Task: estimate the HSE06-D3(BJ) on r2SCAN+rVV10 geometries result for an antiparallel bilayer of H-WTe2 in AbA AcA stacking (sites lettered from the bottom, anions in capitals) (remark: not checked against measurements; sensitive to the layer spacing, which this method didn't relax).
Answer: ΔE_tot w.r.t. AbA BaB stacking 199.34 meV per unit cell

Q: What does r2SCAN+rVV10 give for a bilayer of H-WSTe (S-W-Te from the bottom) on H-WSTe (Te-W-S from the bottom) in AbA CbC stacking (bottom-up stacking notation, uppercase anions) (remark: not checked against measurements)?
A: The ΔE_tot w.r.t. AbA BaB stacking is 1.11 meV per unit cell, the interlayer spacing d (between the facing atomic planes) is 3.025 angstrom, the frequency of the shearing vibration between rigid layers is 14.4 cm-1 and the rigid-layer breathing mode frequency is 24.3 cm-1.